Computed values

crystal, space group, case, functional, remark, result
zinc-blende GaP, F-43m, "interstitial Mo, in the lowest form on its migration path", r2SCAN, not checked against measurements, isotropic elastic dipole in charge state 0 (positive for lattice expansion) 3.9 eV
zinc-blende ZnS, F-43m, "Pb on Zn's site, in its lowest form at each charge", r2SCAN, not checked against measurements, "elastic dipole P at charge +2, Fermi level at the valence band maximum, with P_ij = P δ_ij (positive for expansion of the host) 11.6 eV"